Simulation summary

r²SCAN on r²SCAN+rVV10 geometries gives an N atom (bonded to 2 C and Ta, and to Si of the surface; one of 2 alike) of intact adsorbed Ta(NtBu)(NEt2)3 on clean β-Si3N4(0001) surface (coverage = 0.67/nm2) (remark: the surface is metastable, as it has a lower form) a Bader effective charge of nitrogen in the ground state of -1.45 e, a Bader charge of N with the core hole (hole charge included) of -1.29 e, a Bader electron gain ΔN of the adsorbate in response to core ionization (overestimates the transferred charge) of 0.17 and a difference between the highest and lowest initial-state N 1s shifts of like atoms of 0.24 eV.